Simulation summary

Ni2TiSn (Fm-3m) (r2SCAN structure) was studied in HSE06 (remark: the lattice has imaginary phonons at 295 K in one or more functionals), where its mean Fermi velocity equals 5.12 ×10⁵ m/s. Within r2SCAN, La2Ni2Zn (Immm) (r2SCAN-relaxed structure, a < b < c) is found to have a mean Fermi velocity of 3.77 ×10⁵ m/s. L21 YPd2Sn (relaxed using the r2SCAN functional) was studied in LAK (remark: the lattice has imaginary phonons at 295 K in one or more functionals), where its mean Fermi velocity equals 5.86 ×10⁵ m/s. Au5Sn (R32) (r2SCAN structure) was studied in PBEsol, where its mean Fermi velocity equals 10.0 ×10⁵ m/s. Within r²SCAN + spin-orbit coupling, CaPtSn (Pnma) (after r2SCAN structural relaxation, unit cell with b < a < c) is found to have a mean Fermi velocity of 5.72 ×10⁵ m/s. K4Au7Ge2 (R-3m) (relaxed using the r2SCAN functional) was studied in r²SCAN + spin-orbit coupling, where its mean Fermi velocity equals 5.64 ×10⁵ m/s. epsilon-TiH2 (relaxed using the r2SCAN functional) was studied in PBEsol, where its mean Fermi velocity equals 2.91 ×10⁵ m/s. ScCuSi (Pnma) (after r2SCAN structural relaxation, unit cell with b < a < c) was studied in HSE06, where its mean Fermi velocity equals 3.70 ×10⁵ m/s. ZrPtGa (P-62m) (r2SCAN structure) was studied in PBEsol, where its mean Fermi velocity equals 5.41 ×10⁵ m/s. Within r2SCAN, MnP-type NiSi (after r2SCAN structural relaxation, unit cell with b < a < c) is found to have a mean Fermi velocity of 7.54 ×10⁵ m/s. Within r2SCAN, Ta3AlC2 (P63/mmc) (r2SCAN structure) is found to have a mean Fermi velocity of 4.90 ×10⁵ m/s. ZrNiAl-type LaPtSn (relaxed using the r2SCAN functional) was studied in LAK, where its mean Fermi velocity equals 4.11 ×10⁵ m/s. Within r²SCAN + spin-orbit coupling, orthorhombic PtSi (Pnma) (after r2SCAN structural relaxation, unit cell with b < a < c) (remark: the lattice has imaginary phonons at 295 K in one or more functionals) is found to have a mean Fermi velocity of 7.73 ×10⁵ m/s. ZrMoSi (Pnma) (after r2SCAN structural relaxation, unit cell with b < a < c) was studied in r2SCAN, where its mean Fermi velocity equals 3.96 ×10⁵ m/s. Within LAK, CaIr3Si7 (R-3c) (relaxed using the r2SCAN functional) is found to have a mean Fermi velocity of 4.09 ×10⁵ m/s. Within r²SCAN + spin-orbit coupling, B2 CaTl (relaxed using the r2SCAN functional) is found to have a mean Fermi velocity of 9.46 ×10⁵ m/s.